Calculated properties

[rev-vdW-DF2] O at the coincidence interface of Cu(111) with two sheets of 2H-MoS2, 1.04 nm² of interface per solute atom, surface cell ratio 19:12, relative rotation 6.6°, residual MoS₂ strain -0.2% / -0.2% (remark: the same calculation in r2SCAN missed its lab check; an idealized interface, with no sites tried inside the MoS2): Rice-Wang change in the work of separation per solute atom (negative if embrittling) (solute on the Cu fracture surface) = -1.01 eV
[r²SCAN molecular dynamics] Si₃N₄ (amorphous, rearranged, with NH₂ and NH), recoil ejection of N from the surface, PKA: N with 3 N–Si bonds to the surface, depth from topmost atom: 2.80 Å, E_PKA = 11.79 eV, direction: outward normal, cell: 1.16 nm², temperature: 0 K, one trajectory (remark: a learned potential made the glass): rise of the N (at 4.35 fs) = 0.54 Å, rise of the N (at 9.57 fs) = 1.06 Å, rise of the N (at 17.35 fs) = 1.57 Å, rise of the N (at 27.85 fs) = 2.03 Å, rise of the N (at 41.35 fs) = 2.51 Å, rise of the N (at 57.85 fs) = 3.03 Å
[transition-state theory on PBEsol with r²SCAN+rVV10's prefactor] individual Sn adatom at the Ir(111) B-step with triangular microfacets (remark: the same calculation in r2SCAN+rVV10 missed its lab check on barriers): rate per path of descending the step by a hop (25 °C) = 75000 s⁻¹, rate per path of descending the step by a hop (100 °C) = 2.2e+06 s⁻¹, rate per path of descending the step by a hop (250 °C) = 1e+08 s⁻¹, rate per path of descending the step by a hop (400 °C) = 8.6e+08 s⁻¹
[rev-vdW-DF2] RuCl₂(CO)₃* dissociation to RuCl(CO)₃* + Cl* on the Ru/Si termination of CsCl-type RuSi(110), I-precovered at 4.1 nm⁻², surface cell area 0.97 nm² (remark: this method missed its lab check on clean surfaces' barriers; any barrier to entering the layer is left out): energy of the transition state relative to the gas-phase reactant = -0.93 eV
[DFT-r2SCAN] AuAl2 in Fm-3m, free-standing 0.48 nm diameter [100] nanowire, 6 atoms per repeat, as Al4Au2: mean change in bond length on relaxing from the ideal cut = -1.8 %, largest distance between nuclei across the wire = 3.0 Å
[binary-encounter-Bethe (BEB) theory on G0W0 levels//ωB97X-D3(BJ)] gaseous SnCl(NH2)3, name: triamidochlorotin (remark: this method missed its lab check): peak total electron-impact ionization cross section = 15.5 Å²
[DFT (LDA)] wurtzite-structure GaN containing 8.33 at.% magnesium and 8.33 at.% silicon relative to total cations, (0001) thin film under +2% biaxial strain, one quasirandom Ga₄₀Mg₄Si₄N₄₈ supercell, monodomain state (remark: the same calculation in r2SCAN+rVV10 missed its lab check): piezoelectric constant d33,f of a clamped film (along its normal) = 3.28 pm/V
[optB86b-vdW on r²SCAN geometries] Ru2Al3 in I4/mmm, K on Al's site, the lowest of the inequivalent sites (remark: not checked against measurements): solution energy (against bulk K and bulk Al) = 6.21 eV
[PBEsol ΔSCF on r²SCAN+rVV10 geometries] hydroxylated monoclinic HfO₂(-111) surface (2.3 terminal OH/nm², 2.3 bridging OH/nm²), C atom (in C5H5Co; bonded to H, 2 C and Co; one of 5 alike) of the adsorbed product of the step O-H* + CoCp2 → O-Co(C5H5)* + CpH, θ = 0.76 nm⁻² (remark: not checked against measurements; the product may have lower forms; less sure, as electrons probably drifted into a level that the hole pulls down; functionals disagree widely): core-level C 1s binding-energy shift (relative to C bonded to 4 H in gaseous CH4) = 1.62 eV
[HSE06 on r²SCAN geometries] GaP in F-43m, As on Ga's site at the P core of the 90° Shockley partial, Burgers vector 1/6⟨112⟩, line along ⟨110⟩, glide plane (111), core structure: glide set, with the double-period reconstruction, one defect per 15.4 Å of line (remark: the same calculation in r2SCAN missed its lab check in Si; includes the potential of a charged line, which depends on the cell): binding energy to the dislocation (positive if they attract, Fermi level 0.52 eV above the valence band) = 0.45 eV, binding energy to the dislocation (positive if they attract, Fermi level 1.48 eV above the valence band) = 2.35 eV
[HSE06 on r²SCAN+rVV10 geometries] bilayer of GaSe-type Ga2SeTe (Te-Ga-Ga-Se from the bottom) on ZrSe2 in AbC AccA stacking, stacking notation starts at the bottom, capitals mark anions, common in-plane lattice imposed on the layers (remark: not checked against measurements): calculated band gap = 0.46 eV
[rev-vdW-DF2] α-cristobalite SiO2(101) with 4.9 single silanols per nm², band of the O-H stretch of weakly hydrogen-bonded OH bonded to Si (the higher in wavenumber of 2 such; 2 modes per cell) at the reacting site after the step O-SiMe3* + AlCl3 → O-AlCl2* + SiMe3Cl (earlier: SiMe3(NMe2) binds at O-H and loses NMe2 as HNMe2), 1.6 nm² cell (remark: such values missed their lab check in r2SCAN+rVV10; the product may have lower forms): harmonic wavenumber (intensity-weighted mean) = 3602 cm-1
[DFT-HSE06] rock-salt MgO, Hg incorporated on the Mg sublattice (HgMg), charge +1, spin 1/2, about D4h symmetry: net spin on all the Hg atoms = 0.23 electrons, net spin on all the Mg atoms = 0.00 electrons, net spin on all the O atoms = 0.77 electrons
[B3LYP-D4/C-PCM] the first transition state in the aqueous oxidation of the Si-H bond of Si(OSiH3)(SiH3)2-H (a cluster model of silicon's native oxide) by H2O2 with HCl, 3 further explicit waters, etchant at 1 mol/L, its parts already together, multistep oxidation; at this point: Si-O forms and 2 H transfers: Si-H distance (bond to the leaving group) = 1.498 Å, magnitude of the imaginary frequency = 181 cm-1, Si-O distance (forming bond) = 1.969 Å, angle between the forming bond and the bond to the leaving group = 79 degrees
[DD-RSH-CAM] MgAl₂O₄ spinel, P incorporated on the O sublattice (PO) (remark: this method missed its lab check on levels): emission width at 300 K (hole capture at charge -1) = 0.80 eV
[r²SCAN + a Boltzmann size-effect model] Ni₂AuSn₄ intermetallic in R-3m, (10-11) surface orientation, in-plane transport direction orthogonal to [-12-10], no grain boundaries, purely diffuse surface scattering (remark: not checked against measurements; its bulk resistivity comes from a calculation that missed its lab check): thin-film resistivity at 295 K (5 nm thick) = 52.8 μΩ cm, thin-film resistivity at 295 K (10 nm thick) = 36.2 μΩ cm, thin-film resistivity at 295 K (20 nm thick) = 27.0 μΩ cm
[DFT-r2SCAN] silver at the coincidence-lattice interface between the (110) face of Mo and the (0001) face of Ru, on the Mo site 1.2 Å from the interface, 1 solute atom per 1.05 nm², 15:16 surface cell match, 24.7° rotation, Ru strained by 3% and 0.9% (remark: not checked against measurements; an idealized interface, with no sites tried inside the Ru): segregation energy from a substitutional site in bulk Mo (negative if bound) = -0.48 eV
[DFT-r2SCAN] amorphous indium-gallium oxide (1:5 In:Ga), Ga atom (bonded to 4 O; 3.95 Å from the defect) at an O vacancy (charge +2; the missing O was bonded to 2 In and 2 Ga; nearest metals Ga at 1.7 Å, Ga at 2.2 Å, In at 2.5 Å, In at 2.9 Å and Ga at 3.1 Å) (remark: such values missed their lab check; a learned potential made the glass; includes a lasting rearrangement of the glass): quadrupole coupling C_Q of ⁷¹Ga = 25.0 MHz, field-gradient asymmetry η = 0.28
[LAK ΔSCF on r²SCAN geometries] amorphous gallium-zinc oxide (2:1 Ga:Zn), Zn atom (neighbours O at 1.85, 1.85 and 1.95 Å; nearest metal Zn at 2.96 Å; 2.29 Å from the defect) at an O vacancy (charge +2; the missing O was bonded to 2 Ga and 1 Zn; nearest metals Ga at 2.3 Å, Zn at 2.3 Å, Ga at 2.4 Å, Ga at 3.1 Å and Ga at 3.4 Å) (remark: not checked against measurements; a learned potential made the glass; without the cell's charged background, about 0.2 eV higher per unit of positive charge): core-level Zn 2p binding-energy shift (relative to its element's mean in the defect-free film) = 0.23 eV
[DFT-r2SCAN] zinc-blende GaSb in F-43m, O on Sb's site, charge +1, C3v symmetry, local vibrational mode: the 3rd highest of 3, in a phonon gap (remark: its lab check passed, but had no case like this): harmonic wavenumber = 176 cm-1, harmonic wavenumber (64-site cell, one k-point) = 176 cm-1, harmonic wavenumber (¹⁸O in place of ¹⁶O at the defect's O) = 174 cm-1
[r²SCAN with half a core hole] amorphous In-Zn oxide (In:Zn = 5:1), O atom (neighbours In at 2.11 Å (which has 5 O), In at 2.14 Å (5 O), In at 2.20 Å (5 O); 3.22 Å from the defect) at an O vacancy (charge +2; the missing O was bonded to 3 In; nearest metals In at 2.3 Å, In at 2.5 Å, In at 3.0 Å, In at 3.6 Å and In at 3.7 Å), 1 eV broadening, energy scale calibrated to ZnO's measured peak (remark: not checked against measurements; a learned potential made the glass; includes a lasting rearrangement of the glass): peak cross-section of the O K-edge absorption (1st of 5 peaks) = 0.79 Mb, peak cross-section of the O K-edge absorption (2nd of 5 peaks) = 0.90 Mb, peak cross-section of the O K-edge absorption (3rd of 5 peaks) = 0.85 Mb, peak cross-section of the O K-edge absorption (4th of 5 peaks) = 0.88 Mb, peak cross-section of the O K-edge absorption (5th of 5 peaks) = 0.83 Mb
[r²SCAN+rVV10] single Al adatom at a B-type step on Al(111) with 50% Cu in the edge row, at every other site (remark: the added element's arrangement is assumed): distance to the nearest Cu atom (at the step's foot) = 2.53 Å, magnitude of its Hirshfeld spin moment (at the step's foot) = 0.00 μB
[LAK on r²SCAN geometries] amorphous indium-gallium oxide (2:1 In:Ga), O atom (bonded to 4 In at 2.08 to 2.24 Å), sample 5, generated by quenching, no defect introduced (remark: such values missed their lab check; a learned potential made the glass): quadrupole coupling C_Q of ¹⁷O = 2.25 MHz
[DD-PBE0 on HSE06 geometries] 3C-SiC in F-43m, vacancy-P pair (VSi–PSi), 3C polytype, charge -1, spin 1, about Cs symmetry, nucleus: Si with 4 C at 1.82 to 1.91 Å, 3.67 Å from the atom with the most spin (remark: the isotropic part lacks core polarization): isotropic ²⁹Si hyperfine coupling a = 11.6 MHz, axial ²⁹Si hyperfine coupling b (A∥ = a + 2b) = 0.08 MHz
[RPBE + transition-state theory with a kT/h prefactor] a Ge dangling bond (backed by three Ge) near the interface of Al2O3 on Ge(001), 0.7 Å into the Ge from interface 1, the upper (001) face of Ge against Al2O3, total charge 0, reaction: Ge• + NH3 → Ge-NH2 + H (remark: one path at one site in one model; the bonds that change differ from those named; the released atom ends up bonded, not free; a carrier stays in the bands, so the reacting atoms have another charge; not checked against measurements): log10 of the zero-point-corrected forward rate per second (at 125 °C) = -1.4, log10 of the zero-point-corrected forward rate per second (at 400 °C) = 4.7, log10 of the zero-point-corrected reverse rate per second (at 125 °C) = -7.9, log10 of the zero-point-corrected reverse rate per second (at 400 °C) = 0.8
[binary-encounter-Bethe (BEB) theory on G0W0 levels//ωB97X-D3(BJ)] gaseous Ru(OH)4, name: tetrahydroxoruthenium (remark: not checked against measurements): total electron-impact ionization cross section at 10 eV = 0.0816 Å², total electron-impact ionization cross section at 12 eV = 0.465 Å², total electron-impact ionization cross section at 15 eV = 1.81 Å², total electron-impact ionization cross section at 20 eV = 4.61 Å², total electron-impact ionization cross section at 30 eV = 8.70 Å², total electron-impact ionization cross section at 50 eV = 12.5 Å²
[ωB97M-V/SMD//B3LYP-D4 with 12 explicit outer waters] the aqueous equilibrium [Ba(HO2)(H2O)8]⁺ ⇌ [Ba(HO2)(OH)(H2O)5] + 2 H2O + H⁺, ligand, in any protonation state: peroxide (remark: this method missed its lab check; the method's mean absolute error on like measurements is 1.6 log units; a species may have a lower form): pKa at 25 °C = 16.7, standard Gibbs energy of reaction at 25 °C = 95.6 kJ/mol
[LAK on r²SCAN geometries] amorphous 1:3:2 indium-gallium-zinc oxide, H atom (of a hydroxyl; nearest O at 0.997 and 1.61 Å; its O has Ga at 2.02 Å (which has 3 O), Zn at 2.03 Å (5 O), Ga at 2.12 Å (5 O)) at interstitial H (charge -1; as a hydroxyl; nearest metals Ga at 2.5 Å, Zn at 2.5 Å, Zn at 2.6 Å, Ga at 2.7 Å and In at 2.9 Å) (remark: such values missed their lab check, which had only other elements; a learned potential made the glass; metals trap two of the electrons, and in HSE06 such forms are almost never as stable as charge +1; includes a lasting rearrangement of the glass): quadrupole coupling C_Q of ²H = 0.193 MHz, field-gradient asymmetry η = 0.02
[DFT-r2SCAN] Cu₃Al intermetallic in Pmmn, isolated 1.34 nm thick (001) slab, with the a axis shorter than b, 12 atomic layers, both faces Al/Cu-terminated and cut 0.77 Å above the next Cu layer, 300 K, current along [100], by projection on atomic spheres: share of the ballistic conductance (layer 1 from the top, Al/Cu) = 6.5 %, share of the ballistic conductance (layer 2 from the top, Cu) = 10.1 %, share of the ballistic conductance (layer 3 from the top, Cu) = 9.5 %, share of the ballistic conductance (layer 4 from the top, Al/Cu) = 6.6 %, share of the ballistic conductance (layer 5 from the top, Al/Cu) = 6.9 %, share of the ballistic conductance (layer 6 from the top, Cu) = 10.3 %
[DFT (LDA)] Y,W-codoped polar orthorhombic Hf₀.₅Zr₀.₅O₂ (Pca2₁) with 12.5% Y and 6.25% W on the cation sites, stress-free, single Hf₁₃Zr₁₃Y₄W₂O₆₄ special quasirandom structure, collective polarization reversal through the Pbcm intermediate with oxygen crossing the cation planes (remark: not checked against measurements): switching barrier = 156.2 meV per formula unit, energy of the reversed state relative to the start, with the dopants left in place = 2.5 meV per formula unit, spontaneous polarization (half the charge switched along c) = 69.5 μC/cm²
[r²SCAN+rVV10] bare Ru(0001), band of the Ru-O stretch of O bonded to Mo and Ru (mixed with the Mo-Cl stretch of Cl bonded to Mo; one mode per cell) at the reacting site after the step MoO2Cl2 → MoOCl2* + O*, 1.0 nm² cell (remark: such values missed their lab check in r2SCAN+rVV10; the product may have lower forms): harmonic wavenumber = 367 cm-1
[LC-ωPBE-D3(BJ)/SMD//B3LYP-D4 with no outer waters and a literature proton hydration energy] loss of H⁺ and H₂O from [Sn(NH₃)(H₂O)₄]²⁺ to give [Sn(NH₃)(OH)(H₂O)₂]⁺ in aqueous solution (remark: the same calculation in ωB97M-V/SMD missed its lab check; the method's mean absolute error on like measurements is 4.1 log units): pKa at 25 °C = -0.8